LAK on r2SCAN geometries predicts that an O atom (bonded to 3 Ga; 3.26 Å from the defect) at an O vacancy holding two H (charge +2; as one H on metal and a hydroxyl; the missing O was bonded to 2 Ga and 1 Zn; nearest metals Ga at 1.7 Å, Zn at 2.1 Å, Ga at 2.9 Å, Ga at 3.1 Å and Zn at 3.3 Å) in amorphous In-Ga-Zn oxide (In:Ga:Zn = 1:2:1) (remark: such values missed their lab check; a learned potential made the glass; includes a lasting rearrangement of the glass) has a ¹⁷O QCC (C_Q) of 3.78 MHz. r2SCAN+rVV10 gives a Cl atom (in Cl3Hf; bonded to Hf, and to In of the surface) of reacted HfCl4 (split into Cl3Hf (on In and O) and Cl (on In)) on hydroxylated (111) surface of bixbyite-type In2O3 with a bridging OH coverage of 3.4 nm⁻² (surface concentration Γ = 0.56 nm⁻²) (remark: other products may be lower) a bond distance R(Cl–Hf) of 2.48 Å, a d(Cl–In_surf) of 2.80 Å and a height z (z = 0 at the top heavy atom of the adsorbate-free surface) of 1.5 Å. r2SCAN-D4/SMD//B3LYP-D4 gives the aqueous oxidation of the Ge-Si bond of GeH3-SiH3 (a cluster model of SiGe) by H2SO5 (3 further explicit waters, etchant at 1 mol/L, its parts already together, one-step oxidation) (remark: this method missed its lab check; another saddle is lower in this method; ωB97M-V's barriers for Ge and SiGe are far above those from measured etch rates) an effective activation Gibbs energy at 25 °C (maximum rise above the lowest preceding minimum, reactants included) of 87.9 kJ mol⁻¹ and a log10 of the Eyring rate constant per bond (s⁻¹) at 25 °C and 1 M preassociated etchant of -2.6. r2SCAN-D4//ωB97X-D3(BJ) gives the gas-phase dissociative electron attachment e⁻ + Cr(C2Me2)(CO)4 → Cr(CO)4⁻ + MeC≡CMe (C2Me2: 2-butyne) (remark: not checked against measurements) a thermodynamic energy threshold E_thr at 0 K of 0.17 eV. rev-vdW-DF2 gives an ordered monolayer of the phosphonic acid C12H27O3P (R-PO(OH)2 → RPO3* + H2, R = dodecyl) on bare (111)-oriented nickel surface (molecules packed at 3.85 per nm², 1 to a cell) (remark: this kind of calculation missed its lab check; such changes were mostly too negative) a coating-induced work function change of -0.72 eV. harmonic transition-state theory on r2SCAN+rVV10//rev-vdW-DF2 gives (CH3)3CNH2* → CH3C(CH2)(CH3)NH2* + H* on Mo(110) precovered with 10.7 F/nm² (slab cell with a surface area of 1.12 nm²) (remark: the same calculation in rev-vdW-DF2 missed its lab check on clean surfaces' barriers; the layer has a lower arrangement that the search missed; the layer rearranges into a higher form than its reference, and a lower one may exist; any barrier to entering the layer is left out; may be too fast, as any rise to the separated fragments isn't counted) a log10 of the reactive sticking coefficient at 300 °C, neglecting site blocking by the layer of 0.0. HSE06 on r2SCAN geometries predicts that an O atom (bonded to 4 In at 2.11 to 2.25 Å) in amorphous indium zinc oxide with an atomic In:Zn ratio of 5:1 (pristine structure from quench run 7) (remark: such values missed their lab check; a learned potential made the glass) has a ¹⁷O QCC (C_Q) of 2.17 MHz. HSE06 on r2SCAN geometries predicts that an O atom (bonded to 1 In and 2 Ga; 3.53 Å from the defect) at interstitial H (charge -1; as a hydroxyl; nearest metals Ga at 2.3 Å, Ga at 2.5 Å, In at 2.5 Å, In at 3.2 Å and In at 3.2 Å) in amorphous indium gallium oxide with an atomic In:Ga ratio of 1:1 (remark: such values missed their lab check; a learned potential made the glass; metals trap two of the electrons, and in HSE06 such forms are almost never as stable as charge +1; includes a lasting rearrangement of the glass; the sign means little, as η is near 1) has a ¹⁷O QCC (C_Q) of 5.97 MHz.